DFT results

Q: What does HSE give for LiBa4AuC2O10 (I-42m)?
A: The elastic Debye temperature is 317.3 K.

Task: estimate the GGA-PBEsol result for Zr2ZnC (R-3m).
Answer: elastic Debye temperature 460.2 K

Q: What does GGA-PBEsol give for Li5InO4 (P2/m)?
A: The elastic Debye temperature is 620.4 K.

Q: What does GGA-PBEsol give for RbBiIn2Cl6 (R3)?
A: The elastic Debye temperature is 82.78 K.

Q: What does PET-OMAD-S (machine-learned potential) give for Si2TeS3 (C2)?
A: The elastic Debye temperature is 250.6 K.

Q: What does GGA-PBEsol give for MgZnAl (F-43m)?
A: The elastic Debye temperature is 392.2 K.

Task: estimate the PBEsol+SOC result for Sr2MgZn (P4/mmm).
Answer: elastic Debye temperature 215.0 K

Task: estimate the GGA-PBEsol result for Li2HgSiS3Se (Cm).
Answer: elastic Debye temperature 247.7 K